DFT results

[DFT-r2SCAN] AlNbO3 in C2/m: share of the positive part of the expansion at 300 K that modes with a negative Grüneisen parameter cancel, by r2SCAN = 4 %, mean linear thermal expansion at 300 K in the full quasi-harmonic approximation by r2SCAN = 3.6 10⁻⁶/K
[DFT-r2SCAN] Fe₃Ni in P4/mmm, tetragonal: size of the spin polarisation at Fermi level = 51 %, lead of parallel spins over the best other order = 150 meV per magnetic atom
[the Boltzmann equation for a metal (r²SCAN, scaled by Ziman's formula, with PBEsol's spin-orbit correction)] D022 TaNi₃ in I4/mmm, tetragonal, spin-orbit: if heavy: phonon-limited resistivity at 77 K by Ziman's formula = 1.26 μΩ cm
[r²SCAN+rVV10] In₄ON₃ in I4̄2m, tetragonal: magnetic moment = 0.00 μB per atom